1. atomic H adsorbed on Si-terminated C54-TiSi2(111) precovered with 3.9 (Cp) per nm², 1.82 nm² cell: rev-vdW-DF2 (remark: the layer has a lower arrangement that the search missed) sum of net atomic Bader charges over the adsorbate -0.65 e, ΔWF on adsorption -0.04 eV, highest harmonic vibrational frequency of the adsorbate 1554 1/cm
2. AlCl3 adsorbed on Al/Rh-terminated RhAl(110) precovered with 3.0 CH2CHCH2 per nm², 1.01 nm² cell: rev-vdW-DF2 sum of net atomic Bader charges over the adsorbate -0.16 e, ΔWF on adsorption 1.10 eV, highest harmonic vibrational frequency of the adsorbate 440 1/cm